## LuBi₁₅Nb₁₆O₆₄ (space group P1, #1)
r2SCAN results
E_f: -2.36 eV/atom

## Y₈Si₆BPO₂₈ (space group Cm, #8), nonmagnetic calculation
r2SCAN0 results
E_f: -3.48 eV/atom

## V2Al (space group Fmmm)
r2SCAN results
E_f: -0.18 eV/atom

## In₂GeTe (space group I4̄2d, #122)
r2SCAN results
E_f: -0.25 eV/atom